Cr4CdMgO8 in No. 216 by r²SCAN+U -> energy separation to the next valence band of the same spin 0.01 eV
Rb4Mo5O15(SeO3)2·2H2O in No. 5 by r2SCAN -> selenium 4p occupation number per atom 2.1, DOS-weighted average of E − E_VBM over occupied Se 4p states -4.73 eV, oxygen 2p occupation number per atom 4.8, DOS-weighted average of E − E_VBM over occupied O 2p states -2.49 eV
USc2NaO6 in No. 146 by r²SCAN+U -> magnetic moment per atom 0.10 μ_B/atom
Ti3Nb2MoB4 in Amm2 by r2SCAN -> bare conduction-electron plasma energy Ep 3.90 eV, minimum unscreened plasma energy over polarizations 3.38 eV, lowest plasmon energy 21.75 eV, fraction of incident sunlight absorbed by an opaque specimen 44 %, T_vis of a 10 nm film 19 %, width of the hyperbolic region 0.00 eV
Co4Fe2Ge2C in No. 139 by r2SCAN -> closest Co–C contact distance 1.89 Å, closest Fe–C contact distance 1.95 Å, closest Co–Ge contact distance 2.56 Å
HgAg2CsF8 in No. 2 by r2SCAN -> site-resolved magnetic moment (Ag) 0.27 Bohr magnetons
Pd5Bi4 in I4/m by r2SCAN -> (ρλ)_max (worst transport axis) 21.1 ×10⁻¹⁶ Ω m²
IrZr8 in No. 139 by r2SCAN (remark: metallic, and in good metals electrons carry most of the heat) -> Pugh's ductility index (B/G) 5.47, longitudinal sound velocity 4.05 km s⁻¹, shear-wave speed cs 1.55 km s⁻¹, average sound velocity 1.76 km s⁻¹, Debye temperature θD 188 K, κph,min 0.51 W/m-K